At the r2SCAN meta-GGA level, Rh(Sn) Σ11 (113)/[1-10] symmetric tilt grain boundary, fcc Rh host with Sn at the boundary (one solute per 0.84 nm² of boundary area) (remark: not checked against measurements) shows a free-surface segregation energy, ΔE_seg^FS, relative to substitutional solute in bulk Rh, with the solute where cleavage leaves it (negative = segregation favored) of -1.62 eV.

According to r2SCAN meta-GGA, interfacial F in the Rh(111)/N-TiN(111) coincidence interface (N-terminated TiN) (one solute per 1.00 nm² of interface, lattice-matched at 16:13 surface cells with a 13.9° twist, mismatch strain of -0.4% and -0.4% taken up by TiN) (remark: not checked against measurements; an idealized interface, with no sites tried inside the TiN; a lower, rearranged form isn't counted; the host has moments that may be an artifact) has a free-surface segregation energy of a solute from a substitutional site in bulk Rh to the Rh fracture surface (negative if bound) of -3.72 eV.